First-principles data

MoO adsorbed on Si-terminated Mo3Si(110) precovered with 14.8 Si per nm², 1.35 nm² cell by optB88-vdW//rev-vdW-DF2 (remark: the same calculation in rev-vdW-DF2 missed its lab check on clean surfaces; the surface itself rearranges; an adsorbed state may be short-lived; the layer has a lower arrangement that the search missed) → formation energy (against Mo(s), H2O(g) and H2(g)) -0.43 eV, change in adsorption energy from the clean surface (positive if weaker) -0.24 eV
near-interface O interstitial in HfO2/Si(001), 0.9 Å into the amorphous HfO2 from interface 2, the lower (001) face of Si against HfO2, bonded to 1 Hf + 1 Si at charge 0, bonded to 1 Hf + 1 Si at charge -2, Fermi level at the VBM of Si, against O2 molecules by DFT-HSE06 (remark: one site in one model; the defect moves or rebonds away from this site; not checked against measurements) → formation energy (charge 0) -3.67 eV
Ga_Si near the SiO2/Al0.25Ga0.75N polar-face interfaces, 6.0 Å into the amorphous SiO2 from interface 1, the metal face, (0001), of Al0.25Ga0.75N against SiO2, at a site bonded to 4 O, Fermi level at the VBM of Al0.25Ga0.75N, against α-Ga and Si by HISS (remark: one site in one model; includes a wider rearrangement of the stack; a hybrid's energy for a metal is a doubtful reference; not checked against measurements) → formation energy (charge -1) 7.07 eV
oxygen vacancy (V_O) in amorphous indium tin zinc oxide with In:Sn:Zn = 4:1:1, mean over 3 sites with 1 In + 1 Sn + 1 Zn around the O site, Fermi level at the conduction band minimum, against ½O2 by DFT-HSE06 (remark: a learned potential made the glass; not checked against measurements) → formation energy (charge +2) 2.53 eV
CHN(CH)CH2CH2N adsorbate on the Co/Si-terminated CoSi2(110) facet by optB88-vdW//rev-vdW-DF2 (remark: the same calculation in rev-vdW-DF2 missed its lab check) → formation energy (against CH4(g), NH3(g) and H2(g)) 3.78 eV
H adatom on Ir(211) with 1.6 MeCp per nm² preadsorbed, slab cell with a surface area of 1.82 nm² by RPBE//rev-vdW-DF2 (remark: the same calculation in rev-vdW-DF2 missed its lab check on clean surfaces) → formation energy (against H2(g)) -0.63 eV
atomic H adsorbed on Al-terminated RuAl(100) precovered with 16.7 H per nm², slab cell with a surface area of 1.07 nm² by optB88-vdW//rev-vdW-DF2 (remark: the same calculation in rev-vdW-DF2 missed its lab check on clean surfaces; the layer rearranges into a higher form than its reference, and a lower one may exist) → formation energy (against H2(g)) -0.20 eV, change in adsorption energy from the clean surface (positive if weaker) 0.04 eV
acac adsorbed on Al/Cu-terminated θ-CuAl2(101), acac: acetylacetonate by rev-vdW-DF2 (remark: this method missed its lab check) → formation energy (against CH4(g), H2O(g) and H2(g)) 3.36 eV
vacant As site close to the coherent, pseudomorphic In0.5Ga0.5As/InP(001) interface, 9.6 Å into the In0.5Ga0.5As from interface 2, at a site bonded to 2 Ga + 2 In, Fermi level at the VBM of In0.5Ga0.5As, against grey As by HISS (remark: one site in one model; not converged with the cell's size; not checked against measurements) → formation energy (charge -1) 4.28 eV
SiH3 adsorbed on Si-terminated C54-TiSi2(111) precovered with 6.6 I per nm², 1.36 nm² cell by optB88-vdW//rev-vdW-DF2 (remark: the same calculation in rev-vdW-DF2 missed its lab check on clean surfaces; the surface itself rearranges) → formation energy (against SiH4(g) and H2(g)) 0.21 eV, change in adsorption energy from the clean surface (positive if weaker) 0.55 eV
adsorbed C atom on C-precovered Ru(0001), precoverage 3.9 × 10¹⁴ cm⁻², slab cell with a surface area of 1.02 nm² by r2SCAN+rVV10//rev-vdW-DF2 (remark: the same calculation in rev-vdW-DF2 missed its lab check on clean surfaces; the layer rearranges into a higher form than its reference, and a lower one may exist; the search may have missed a lower arrangement of the layer) → formation energy (against CH4(g) and H2(g)) 2.08 eV, change in adsorption energy from the clean surface (positive if weaker) 0.94 eV
near-interface V_Ga at HfO2/GaN(0001), interface 1 between Ga-polar GaN (0001) and HfO2, 3.5 Å into the GaN, site with 4 N bonds, εF at VBM of GaN, α-Ga reference by HISS (remark: one site in one model; a broken-symmetry spin state; a hybrid's energy for a metal is a doubtful reference; not checked against measurements) → formation energy (charge 0) 7.50 eV
AlH(CH3)/CoAl(110) adsorption system (Al/Co-terminated, 6.6 CO/nm² preadsorbed), slab cell with a surface area of 0.91 nm² by r2SCAN+rVV10//rev-vdW-DF2 (remark: the same calculation in rev-vdW-DF2 missed its lab check on clean surfaces; the slab's lower magnetic state isn't used) → formation energy (against Al(s) and CH4(g)) -1.33 eV, change in adsorption energy from the clean surface (positive if weaker) 0.44 eV
near-interfacial In vacancy in the Al2O3/In0.5Ga0.5As(001) heterostructure (As-terminated substrate), 8.4 Å into the In0.5Ga0.5As from interface 2, the lower As-terminated (001) face of In0.5Ga0.5As against Al2O3, at a site bonded to 4 As, Fermi level at the VBM of In0.5Ga0.5As, against tetragonal In by DFT-r2SCAN (remark: one site in one model; the defect moves or rebonds away from this site; not converged with the cell's size; not checked against measurements) → formation energy (charge +1) 3.12 eV
an O vacancy holding one H in amorphous In-Sb oxide (In:Sb = 5:1), mean over sites, Fermi level at the conduction band minimum, against ½O2 and ½H2 by HSE06 (relaxed in HSE06) (remark: a learned potential made the glass; not checked against measurements; some of its traps are shallow in r2SCAN, and may ionise in a larger cell) → formation energy (charge -1) 4.19 eV
NH2NH on I-precovered Mo(321) (5.4 I/nm²), slab cell with a surface area of 1.11 nm² by r2SCAN+rVV10//rev-vdW-DF2 (remark: the same calculation in rev-vdW-DF2 missed its lab check on clean surfaces; the layer rearranges into a higher form than its reference, and a lower one may exist) → formation energy (against NH3(g) and H2(g)) 0.63 eV, change in adsorption energy from the clean surface (positive if weaker) 0.98 eV
interstitial hydrogen near the interface of an Al2O3 layer on As-terminated GaAs(001), 4.4 Å into the amorphous Al2O3 from interface 1, the upper As-terminated (001) face of GaAs against Al2O3, bonded to 1 O at charge +1, bonded to 1 Al at charge -1, Fermi level at the VBM of GaAs, against H2 molecules by HISS (remark: one site in one model; not checked against measurements) → formation energy (charge +1) 0.15 eV
surface-bound CHCHCCHCH on aluminum-terminated NiAl(100) by RPBE//rev-vdW-DF2 (remark: the same calculation in rev-vdW-DF2 missed its lab check) → formation energy (against CH4(g) and H2(g)) 5.15 eV
Ru(dmbd) adsorbed on Ru/Si-terminated CsCl-type RuSi(110) precovered with 14.4 Si per nm², 0.97 nm² cell, dmbd: 2,3-dimethylbutadiene by rev-vdW-DF2 (remark: this method missed its lab check on clean surfaces) → formation energy (against Ru(s), CH4(g) and H2(g)) 3.80 eV, change in adsorption energy from the clean surface (positive if weaker) -1.23 eV
oxygen interstitial defect in a-In-Ga-O, In/Ga = 1/5, site hosting a peroxo group at defect charge 0, each O bound to two Ga (2.00, 2.09 Å for one and 1.87, 1.99 Å for the other), Fermi level at the bottom of the conduction band, with respect to 1/2 O2 by HSE06 (relaxed in HSE06) (remark: a learned potential made the glass; not checked against measurements, and a related check on crystals missed; one site in one model) → formation energy (charge -1) 0.29 eV, formation energy (charge -2) -1.65 eV